First-principles data

LAK + a wind-force scattering model gives the exchange of a solute In atom with a neighboring Au vacancy in gold (Fm-3m) (migration path of 2.92 Å, initial-to-final site vector (0, 0.5, 0.5) in crystal coordinates) (remark: the same calculation in r2SCAN missed its lab check) an electron-wind coefficient K, the wind's effective charge times the resistivity (negative if pushed along the electron flow) (current along the jump) of -186 μΩ cm.